Computed values

C₂NiO₆Rb in C2/c by DFT-HSE06 → highest Ni on-site moment magnitude within atom-centered spheres 1.66 μB